First-principles data

We ran SevenNet-0 (machine-learned potential) on a neutral Mo vacancy in WMoN2 (Pmc21) (32-atom cell, from the pure elements) and found that its formation energy E_f is 0.9 eV.